Computed values

Cu2TiSe3 (space group C2/m) was studied in r²SCAN, where its rigidity modulus equals 29 GPa and its Young's modulus (Y) equals 74 GPa.
Zr6Cu7Zn16 (space group Fm-3m) was studied in r²SCAN, where its rigidity modulus equals 47 GPa and its Young's modulus (Y) equals 125 GPa.
PtAl5 (space group I4/mcm) was studied in r²SCAN, where its rigidity modulus equals 64 GPa and its Young's modulus (Y) equals 162 GPa.
Ca3YZn4 (space group Amm2) was studied in r²SCAN, where its rigidity modulus equals 14 GPa and its Young's modulus (Y) equals 37 GPa.
Within r²SCAN, ZrCo4Al (space group F-43m) (no spin) is found to have a rigidity modulus of 87.4 GPa and a Young's modulus (Y) of 231 GPa.
Ca2CuGe2 (space group C2/m) was studied in r²SCAN, where its rigidity modulus equals 44 GPa and its Young's modulus (Y) equals 107 GPa.
Mo2As3P (space group Cm) was studied in r²SCAN, where its rigidity modulus equals 104 GPa and its Young's modulus (Y) equals 257 GPa.
TlHoTe2 (space group R-3m) was studied in r²SCAN, where its rigidity modulus equals 21 GPa and its Young's modulus (Y) equals 53 GPa.
Within r²SCAN, Hf2AlGe3 (space group Amm2) is found to have a rigidity modulus of 83 GPa and a Young's modulus (Y) of 203 GPa.
Fe5Pd7 (space group P4/mmm) was studied in r²SCAN, where its rigidity modulus equals 67 GPa and its Young's modulus (Y) equals 179 GPa.
Within r²SCAN, Ag3Zn2SbO6 (space group R-3c) is found to have a rigidity modulus of 34 GPa and a Young's modulus (Y) of 95 GPa.
Pt3Au2 (space group R-3m) was studied in r²SCAN, where its rigidity modulus equals 42 GPa and its Young's modulus (Y) equals 120 GPa.